At the MS-PBEl level, HfGe$_{2}$N$_{4}$ (No. 122) shows a formation energy per atom of -0.40 eV atom⁻¹.
At the GGA-PBEsol level, CaInGa$_{2}$ (No. 63) (remark: without LO-TO splitting) shows a highest optical phonon frequency at Γ of 189 1/cm.
At the HSE level, Zr$_{3}$P$_{2}$O$_{3}$ (No. 63) shows a computed minimum direct band gap of 1.234 eV.
According to HSE, famatinite-type Cu$_{3}$AsSe$_{4}$ (uniaxial strain ∥ [001]: +1.6%) has an energy relative to the unstrained structure of 0.808 meV atom⁻¹ and a longitudinal stress in uniaxial tension (+) or compression (−) of 0.756 GPa.
According to rev-vdW-DF2, YRhAuCu (No. 47) (at the lattice parameters of YRhAuAg) has a N(E) within ~0.2 eV of E$_{F}$ of 0.152 states/eV per atom and a ⟨v$_{F}$⟩ of 6.787 10⁵ m/s.
According to r2SCAN+SOC, InCu (P63/mmc) has a N(E) within ~0.2 eV of E$_{F}$ of 0.426 states/eV per atom and a ⟨v$_{F}$⟩ of 10.57 10⁵ m/s.
According to GFN1-xTB (tight binding), ordered Ga$_{0.25}$Al$_{0.75}$P$_{0.75}$Sb$_{0.25}$ (No. 8) (-3% axial strain along [010] at fixed cross-section) (remark: without LO-TO splitting) has a highest optical phonon frequency at Γ of 423 1/cm.
At the DFT-LDA level, Y$_{2}$Pt$_{3}$RhAl$_{2}$ (No. 156) shows a formation energy per atom of -1.11 eV atom⁻¹.
According to HSE, Ni$_{2}$Ga$_{2}$Al (No. 164) (under biaxial strain of +1% in the (0001) plane) has a N(E) within ~0.2 eV of E$_{F}$ of 0.220 states/eV per atom and a mean in-plane stress σ$_{∥}$ (positive = tensile) of 2.722 GPa.
According to rVV10, InGaTe$_{3}$ (No. 36) has a cell volume per atom of 33.5 Å³/atom.
According to r²SCAN, SnB (No. 160) has a crystal density of 6.358 g/cm³, a mean nearest-neighbor separation of 2.164 Å, a length of lattice vector a of 3.190 Å, a c-axis length of 23.03 Å and a mean first-shell distance at the Sn site of 2.598 Å.
According to rev-vdW-DF2, PtPd$_{2}$In (No. 123) has a bulk modulus of 173 GPa.